Computed values

cubic Al3GaP4 (#215), Li-on-Al substitution (Li_Al), ordered phase of the alloy / HSE06 / minimum Li–Ga interatomic distance in charge state +4: 2.45 Å / lithium displacement from the lattice site in the +4 charge state: 2.41 Å / minimum Li–P interatomic distance in charge state 0: 2.36 Å / lithium displacement from the lattice site in the 0 charge state: 0.02 Å / minimum Li–P interatomic distance in charge state -2: 2.38 Å / lithium displacement from the lattice site in the -2 charge state: 0.00 Å